Relaxed structures from a DFT study of Ti on Al's site at the perfect basal screw dislocation in AlN (P63mc)

They can include metastable forms and reference structures, such as a clean host or a free molecule. Learned potentials proposed many of the starting structures, and made any amorphous part.

The defect in the dipole's cell (Al287N288Ti, charge -1, net moment 2 μB), relaxed in r2SCAN:
576
Lattice="16.2484 -14.9327 1.5532 16.1962 14.9327 -1.5536 0 0 12.4276" pbc="T T T"
N 22.718 7.175 -0.664
Al 10.129 7.761 -0.596
Al 20.932 7.76 -0.474
N 20.933 9.664 -0.455
Al 11.931 10.241 -0.453
N 20.914 4.727 -0.363
Al 11.94 5.28 -0.382
N 11.925 7.175 -0.436
N 17.321 7.184 -0.361
Al 15.528 7.768 -0.357
N 15.529 9.663 -0.363
Al 17.324 10.253 -0.356
N 15.533 4.69 -0.273
Al 17.327 5.287 -0.282
N 17.322 12.15 -0.292
Al 15.528 12.739 -0.27
N 11.924 2.186 -0.156
Al 20.938 2.83 -0.218
N 17.313 2.202 -0.101
Al 15.528 2.792 -0.119
N 15.56 -0.295 0.129
Al 17.349 0.305 0.111
Al 29.068 2.79 0.144
N 20.96 -0.283 0.197
Al 11.958 0.284 0.164
Al 22.712 0.433 0.206
N 25.555 2.114 0.186
N 3.776 2.196 0.178
N 17.355 -2.78 0.299
Al 15.563 -2.192 0.271
N 11.965 -2.801 0.358
Al 20.97 -2.176 0.398
N 10.199 -0.315 0.354
Al 10.177 -2.203 0.503
Al 7.442 2.783 0.517
N 10.168 -5.274 0.617
Al 22.763 -4.664 0.635
N 22.756 -2.767 0.617
N 7.439 4.679 0.582
Al 25.421 5.251 0.582
N 26.383 -5.276 0.932
Al 6.535 -4.689 0.933
N 9.213 7.167 0.941
Al 23.641 7.731 0.872
N 6.522 -2.783 0.959
N 23.651 4.732 0.976
Al 9.224 5.268 0.954
Al 26.397 -2.199 1.05
N 20.016 7.189 1.101
Al 12.833 7.764 1.125
N 12.836 9.655 1.109
Al 20.024 10.246 1.115
N 28.187 -2.805 1.19
Al 4.732 -2.208 1.17
N 26.426 -0.33 1.202
N 9.177 2.181 1.239
N 12.844 4.685 1.198
Al 20.023 5.29 1.196
N 14.626 7.176 1.197
Al 18.225 7.77 1.184
N 18.225 9.667 1.189
Al 14.628 10.25 1.191
Al 6.482 0.315 1.301
Ti 23.783 2.561 1.342
N 18.224 4.699 1.28
Al 14.636 5.28 1.264
N 14.63 12.145 1.267
Al 18.225 12.736 1.269
N 4.72 -0.308 1.368
N 31.779 -0.297 1.424
Al 28.175 0.291 1.378
N 14.622 2.195 1.449
N 20.008 2.208 1.398
Al 12.837 2.789 1.383
Al 18.226 2.798 1.425
Al 1.119 0.299 1.452
N 14.664 -12.737 1.65
Al 18.244 -12.137 1.688
N 12.874 -0.305 1.733
N 18.256 -0.29 1.688
Al 14.653 0.294 1.663
Al 20.051 0.317 1.709
N 28.174 2.19 1.69
N 18.261 -10.238 1.832
Al 14.669 -9.652 1.836
N 14.663 -2.788 1.84
Al 18.262 -2.188 1.843
Al 4.683 2.802 1.774
Al 26.391 2.807 1.781
N 12.883 -10.245 1.89
Al 20.051 -9.642 1.925
N 14.665 -7.755 1.907
Al 18.258 -7.162 1.929
N 18.261 -5.269 1.923
Al 14.664 -4.683 1.915
N 20.048 -2.788 1.942
Al 12.869 -2.202 1.884
Al 9.222 0.265 1.9
N 6.436 2.169 1.936
N 20.053 -7.749 2.018
Al 12.868 -7.169 1.974
N 12.872 -5.275 1.993
Al 20.058 -4.678 1.998
N 23.736 -0.257 2.026
N 9.238 -2.788 2.1
N 26.396 4.69 2.08
Al 6.506 5.268 2.124
N 9.249 -7.761 2.152
Al 23.668 -7.17 2.239
N 23.675 -5.271 2.211
Al 9.246 -4.694 2.189
Al 23.681 -2.155 2.179
N 7.454 -5.28 2.46
Al 25.467 -4.678 2.47
Al 7.455 -2.201 2.5
Al 22.731 5.253 2.535
N 22.717 7.171 2.463
Al 10.129 7.762 2.51
N 25.459 -2.784 2.561
N 10.154 4.678 2.555
Al 20.931 7.762 2.636
N 3.819 -2.788 2.724
N 7.502 -0.303 2.708
Al 11.94 5.28 2.724
N 11.925 7.175 2.67
N 17.32 7.182 2.746
Al 15.528 7.768 2.75
N 15.529 9.663 2.744
N 20.934 9.665 2.652
Al 11.928 10.245 2.653
Al 17.324 10.253 2.75
Al 29.083 -2.196 2.77
Al 25.452 0.278 2.756
Al 10.151 2.791 2.78
N 15.532 4.689 2.834
N 20.92 4.701 2.756
Al 17.326 5.285 2.824
N 17.322 12.15 2.815
Al 15.529 12.739 2.836
N 29.094 -0.303 2.92
N 11.925 2.186 2.95
N 2.026 -0.298 2.98
Al 3.808 0.304 2.97
Al 30.871 0.296 2.994
N 22.536 2.102 3.012
N 17.312 2.2 3.004
Al 15.527 2.791 2.985
Al 20.864 2.799 2.956
N 17.347 -12.736 3.218
Al 15.557 -12.142 3.224
N 15.558 -0.296 3.234
Al 17.347 0.302 3.215
N 20.914 -0.334 3.323
Al 11.958 0.284 3.27
N 3.776 2.196 3.285
N 25.36 2.203 3.337
Al 29.063 2.795 3.255
N 15.57 -10.243 3.375
Al 17.359 -9.648 3.393
N 17.356 -2.783 3.404
Al 15.563 -2.193 3.377
Al 22.678 0.294 3.448
N 20.959 -10.232 3.478
Al 11.974 -9.648 3.47
N 11.964 -7.75 3.535
N 17.358 -7.753 3.473
Al 15.563 -7.165 3.462
N 15.566 -5.27 3.469
Al 17.36 -4.678 3.468
N 11.965 -2.802 3.465
Al 20.946 -2.209 3.507
N 10.199 -0.315 3.46
Al 20.962 -7.163 3.59
N 20.967 -5.266 3.573
Al 11.962 -4.696 3.555
Al 10.177 -2.203 3.608
Al 7.442 2.783 3.624
Al 10.158 -7.181 3.691
N 10.167 -5.277 3.726
Al 22.761 -4.665 3.738
N 22.747 -2.767 3.719
N 7.44 4.679 3.688
Al 25.438 5.259 3.678
N 22.754 -7.766 3.767
N 26.382 -5.275 4.039
Al 6.536 -4.688 4.036
N 9.213 7.168 4.048
Al 23.64 7.755 3.979
N 6.522 -2.782 4.065
N 23.658 4.681 4.106
Al 9.224 5.269 4.06
Al 26.39 -2.187 4.155
N 20.014 7.188 4.208
Al 12.832 7.766 4.23
N 12.835 9.658 4.214
Al 20.024 10.249 4.221
N 28.179 -2.796 4.297
Al 4.732 -2.208 4.276
N 26.414 -0.299 4.308
N 9.177 2.181 4.345
Al 23.621 2.777 4.283
N 12.843 4.684 4.305
Al 20.018 5.292 4.303
N 14.626 7.177 4.304
Al 18.223 7.77 4.29
N 18.226 9.666 4.295
Al 14.628 10.251 4.297
Al 6.482 0.316 4.407
N 18.22 4.7 4.389
Al 14.634 5.281 4.37
N 14.629 12.146 4.373
Al 18.225 12.736 4.375
N 4.721 -0.308 4.474
N 31.78 -0.296 4.53
Al 28.176 0.293 4.486
N 19.95 2.196 4.542
Al 12.836 2.789 4.489
Al 18.193 2.8 4.548
Al 1.12 0.299 4.558
N 14.622 2.195 4.556
N 14.658 -12.737 4.76
Al 18.244 -12.137 4.795
N 12.873 -0.305 4.839
N 18.234 -0.3 4.802
Al 14.652 0.294 4.77
Al 20.017 0.306 4.823
N 28.145 2.194 4.787
N 18.261 -10.238 4.939
Al 14.669 -9.651 4.943
N 14.663 -2.788 4.946
Al 4.684 2.803 4.88
Al 26.363 2.802 4.921
N 12.882 -10.242 4.999
Al 20.051 -9.642 5.032
N 14.664 -7.754 5.015
Al 18.257 -7.162 5.036
N 18.259 -5.269 5.032
Al 14.664 -4.683 5.022
Al 12.869 -2.202 4.99
Al 18.252 -2.194 4.955
Al 9.223 0.265 5.006
N 6.437 2.17 5.042
N 20.052 -7.749 5.126
Al 12.867 -7.168 5.081
N 12.872 -5.274 5.101
Al 20.055 -4.682 5.112
N 20.041 -2.792 5.064
N 23.71 -0.296 5.12
N 9.239 -2.784 5.206
N 26.383 4.686 5.185
Al 6.506 5.268 5.231
N 9.239 -7.765 5.261
Al 23.668 -7.169 5.346
N 23.675 -5.268 5.318
Al 9.249 -4.688 5.294
Al 23.673 -2.183 5.294
N 7.455 -5.269 5.568
Al 25.468 -4.677 5.576
Al 7.455 -2.199 5.606
N 22.721 7.176 5.564
Al 10.129 7.762 5.617
N 25.459 -2.78 5.666
N 10.154 4.678 5.661
Al 22.722 5.275 5.658
Al 20.929 7.767 5.741
N 3.82 -2.786 5.83
N 7.502 -0.301 5.815
Al 11.939 5.28 5.831
N 11.925 7.175 5.777
N 20.935 9.667 5.759
Al 11.929 10.246 5.76
Al 29.083 -2.194 5.877
Al 25.434 0.286 5.866
N 22.639 2.18 5.941
Al 10.151 2.792 5.887
N 15.53 4.691 5.941
N 20.923 4.706 5.858
Al 17.323 5.288 5.933
N 17.319 7.184 5.853
Al 15.527 7.769 5.856
N 15.529 9.663 5.85
Al 17.325 10.253 5.856
N 17.323 12.15 5.921
Al 15.53 12.739 5.942
N 29.094 -0.299 6.023
Al 20.89 2.803 6.035
N 2.027 -0.297 6.085
Al 3.809 0.305 6.076
Al 30.873 0.297 6.1
N 11.924 2.187 6.057
N 17.297 2.2 6.122
Al 15.518 2.792 6.097
N 17.347 -12.735 6.324
Al 15.558 -12.14 6.329
N 15.551 -0.297 6.345
Al 17.337 0.302 6.328
N 20.933 -0.302 6.427
Al 11.958 0.284 6.377
N 3.777 2.196 6.39
Al 29.059 2.795 6.356
N 15.571 -10.242 6.481
Al 17.359 -9.647 6.5
N 17.351 -2.783 6.516
Al 15.559 -2.194 6.486
Al 22.698 0.334 6.532
N 25.394 2.201 6.469
N 20.959 -10.232 6.585
Al 11.969 -9.649 6.576
N 11.959 -7.752 6.641
N 17.358 -7.752 6.581
Al 15.563 -7.164 6.57
N 15.565 -5.27 6.576
Al 17.358 -4.678 6.577
N 11.965 -2.8 6.572
Al 20.953 -2.195 6.616
N 10.199 -0.314 6.567
Al 20.961 -7.165 6.698
N 20.965 -5.27 6.683
Al 11.962 -4.693 6.661
Al 10.177 -2.201 6.715
Al 7.442 2.784 6.731
Al 10.158 -7.175 6.797
N 10.166 -5.274 6.831
Al 22.758 -4.671 6.849
N 22.744 -2.776 6.831
N 7.439 4.68 6.795
Al 25.447 5.274 6.792
N 22.754 -7.766 6.874
N 26.382 -5.275 7.145
Al 6.535 -4.68 7.144
Al 23.643 7.762 7.087
N 6.522 -2.778 7.172
N 23.667 4.699 7.198
Al 9.224 5.269 7.167
N 9.213 7.167 7.155
Al 26.392 -2.187 7.262
Al 23.662 2.798 7.325
N 20.015 7.19 7.312
Al 12.832 7.765 7.337
N 12.836 9.657 7.32
Al 20.024 10.25 7.329
N 28.181 -2.795 7.403
Al 4.731 -2.205 7.383
N 26.417 -0.301 7.404
N 12.842 4.685 7.412
Al 20.018 5.294 7.409
N 14.625 7.178 7.411
Al 18.223 7.772 7.397
N 18.226 9.668 7.402
Al 14.629 10.251 7.404
Al 6.482 0.317 7.514
N 9.177 2.182 7.452
N 18.222 4.7 7.493
Al 14.633 5.282 7.478
N 14.633 12.145 7.479
Al 18.225 12.737 7.483
N 4.72 -0.306 7.582
N 31.783 -0.296 7.633
Al 28.179 0.292 7.592
N 19.981 2.206 7.627
Al 12.833 2.79 7.598
Al 18.207 2.8 7.648
Al 1.122 0.299 7.663
N 14.616 2.195 7.666
N 14.655 -12.735 7.861
Al 18.246 -12.136 7.9
N 12.871 -0.305 7.948
N 18.243 -0.293 7.907
Al 14.649 0.294 7.879
Al 20.027 0.318 7.931
N 28.161 2.193 7.893
N 18.262 -10.238 8.046
Al 14.668 -9.65 8.049
Al 4.684 2.802 7.987
Al 26.384 2.803 8.04
N 12.879 -10.242 8.102
Al 20.051 -9.642 8.139
N 14.663 -7.754 8.121
Al 18.258 -7.16 8.144
N 18.261 -5.266 8.139
Al 14.663 -4.683 8.129
N 14.661 -2.788 8.055
Al 12.868 -2.201 8.099
Al 18.255 -2.189 8.062
Al 9.223 0.266 8.114
N 6.437 2.17 8.149
N 20.052 -7.75 8.233
Al 12.866 -7.167 8.188
N 12.871 -5.274 8.207
Al 20.057 -4.675 8.22
N 20.045 -2.781 8.171
N 23.717 -0.286 8.203
N 9.239 -2.782 8.313
N 26.39 4.69 8.29
Al 6.506 5.268 8.338
N 9.243 -7.756 8.368
N 23.676 -5.271 8.425
Al 9.25 -4.685 8.401
Al 23.674 -2.176 8.398
Al 23.669 -7.17 8.454
N 7.456 -5.265 8.672
Al 25.468 -4.677 8.682
Al 7.455 -2.197 8.714
N 22.722 7.182 8.663
Al 10.129 7.762 8.724
N 25.459 -2.782 8.77
N 10.154 4.678 8.769
Al 22.728 5.28 8.761
Al 20.93 7.768 8.848
N 3.82 -2.785 8.937
N 7.502 -0.3 8.922
Al 11.939 5.28 8.938
N 11.925 7.175 8.884
N 20.935 9.668 8.865
Al 11.931 10.243 8.867
Al 29.087 -2.196 8.983
Al 25.446 0.288 8.969
N 22.665 2.198 8.953
Al 10.15 2.792 8.995
N 15.53 4.691 9.046
N 20.927 4.716 8.961
Al 17.323 5.289 9.038
N 17.319 7.185 8.958
Al 15.527 7.769 8.963
N 15.529 9.663 8.957
Al 17.324 10.254 8.964
N 17.323 12.15 9.028
Al 15.529 12.739 9.05
N 29.104 -0.303 9.124
Al 20.91 2.814 9.13
N 2.026 -0.296 9.193
Al 3.808 0.305 9.184
Al 30.879 0.297 9.204
N 11.923 2.187 9.165
N 17.304 2.202 9.222
Al 15.522 2.793 9.201
N 17.349 -12.735 9.428
Al 15.561 -12.139 9.431
Al 17.342 0.306 9.435
N 15.555 -0.296 9.451
N 20.948 -0.289 9.528
Al 11.957 0.285 9.485
N 3.776 2.196 9.498
Al 29.08 2.798 9.457
N 15.571 -10.241 9.586
Al 17.36 -9.646 9.606
N 17.354 -2.78 9.623
Al 15.561 -2.193 9.593
Al 22.714 0.361 9.623
N 25.411 2.196 9.56
N 20.959 -10.232 9.692
Al 11.974 -9.646 9.684
N 17.359 -7.751 9.688
N 11.961 -7.75 9.747
Al 15.563 -7.163 9.676
N 15.566 -5.269 9.683
Al 17.36 -4.675 9.684
N 11.965 -2.8 9.679
Al 20.961 -2.184 9.723
N 10.199 -0.314 9.675
Al 20.962 -7.164 9.805
N 20.966 -5.268 9.788
Al 11.963 -4.693 9.769
Al 10.177 -2.201 9.823
Al 7.442 2.783 9.838
Al 10.161 -7.171 9.908
N 10.167 -5.271 9.937
N 22.747 -2.775 9.935
N 7.439 4.679 9.902
Al 25.452 5.273 9.902
N 22.754 -7.766 9.981
Al 22.76 -4.669 9.955
Al 23.642 7.755 10.196
N 26.384 -5.275 10.251
Al 6.535 -4.68 10.252
N 6.522 -2.778 10.279
N 23.673 4.711 10.287
Al 9.224 5.269 10.275
N 9.214 7.167 10.262
Al 26.399 -2.193 10.365
Al 23.663 2.813 10.397
N 20.013 7.193 10.416
Al 12.833 7.764 10.445
N 12.837 9.654 10.428
Al 20.024 10.248 10.437
N 28.187 -2.801 10.509
Al 4.731 -2.206 10.491
N 26.439 -0.316 10.494
N 12.843 4.685 10.519
Al 20.017 5.298 10.513
N 14.627 7.177 10.518
Al 18.222 7.772 10.504
N 18.225 9.668 10.509
Al 14.628 10.25 10.512
Al 6.481 0.316 10.622
N 9.176 2.181 10.56
N 18.22 4.705 10.597
Al 14.635 5.281 10.585
N 14.632 12.145 10.587
Al 18.225 12.736 10.59
N 4.72 -0.307 10.689
N 31.781 -0.296 10.743
Al 28.192 0.293 10.692
N 19.978 2.217 10.714
Al 12.836 2.79 10.704
Al 18.211 2.806 10.748
Al 1.121 0.299 10.772
N 14.621 2.196 10.773
N 14.67 -12.736 10.964
Al 18.245 -12.137 11.008
N 18.251 -0.29 11.01
Al 14.652 0.295 10.986
Al 20.037 0.333 11.032
N 28.197 2.19 10.983
N 12.873 -0.305 11.054
Al 4.683 2.802 11.095
Al 26.414 2.781 11.124
N 12.885 -10.239 11.207
N 18.261 -10.238 11.152
Al 14.671 -9.649 11.156
Al 20.051 -9.642 11.246
N 14.665 -7.753 11.228
N 18.263 -5.265 11.246
Al 14.663 -4.683 11.236
N 14.662 -2.787 11.162
Al 12.869 -2.201 11.206
Al 18.261 -2.186 11.168
Al 9.222 0.265 11.221
N 20.053 -7.75 11.34
Al 12.867 -7.169 11.296
Al 18.259 -7.159 11.251
N 12.871 -5.275 11.314
Al 20.06 -4.671 11.325
N 20.052 -2.777 11.275
N 23.744 -0.299 11.284
N 6.436 2.17 11.257
N 9.239 -2.784 11.42
N 26.391 4.678 11.396
Al 6.506 5.267 11.445
N 9.246 -7.754 11.474
N 23.677 -5.269 11.532
Al 9.249 -4.688 11.509
Al 23.682 -2.174 11.501
Al 23.669 -7.169 11.561
N 7.456 -5.268 11.779
Al 25.47 -4.678 11.789
Al 7.455 -2.2 11.822
N 25.466 -2.784 11.876
N 22.651 2.219 11.926
N 10.154 4.678 11.876
Al 22.731 5.251 11.874
N 3.819 -2.787 12.044
N 7.501 -0.302 12.03
Al 29.085 -2.197 12.091
Al 25.478 0.282 12.054
Al 10.15 2.792 12.101
N 29.097 -0.303 12.238
N 2.026 -0.297 12.301
Al 3.808 0.304 12.291
Al 30.874 0.296 12.315
N 17.349 -12.736 12.537
Al 15.56 -12.141 12.542
N 15.571 -10.243 12.694
Al 17.36 -9.647 12.713
N 20.959 -10.233 12.799
Al 11.971 -9.652 12.793
N 17.359 -7.752 12.794
Al 15.564 -7.164 12.783
N 15.567 -5.269 12.79
Al 17.36 -4.675 12.79
N 11.963 -7.753 12.855
Al 20.963 -7.164 12.91
N 20.971 -5.269 12.892
Al 11.962 -4.694 12.876
Al 10.161 -7.177 13.017
N 22.755 -7.768 13.088
